Calculated properties

* Li4CoCr3O8 (P2/m): r²SCAN+U m_e* along b 2.0 m_e, CB effective mass m_e* at 16° from the a* direction 7.0 m_e, conduction-band effective mass at 16° from the c axis 11 m_e
* Y₁₂Si₅S₂₈ (P1): r²SCAN shifted to the HSE06 gap calculated excess of the optical onset over the energy gap 0.27 eV, absorption threshold for vertical transitions at α = 10 μm⁻¹ 3.72 eV, direct absorption coefficient at 589 nm 0.00 per μm, ideal solar conversion efficiency of a 0.5 micron thick PV cell without phonon-assisted absorption 4.9 %
* Ag3P11 (Cm): r2SCAN first-neighbor distance r(P–P) 2.18 Å, d_NN(Ag–P) 2.48 Å
* Ba2OI2 (Ibam): HSE06 calculated bandgap 4.02 eV